Calculated properties

r2SCAN+rVV10 predicts that LaAsSe (P21/m) has an atomic volume of 25.5 A^3/atom.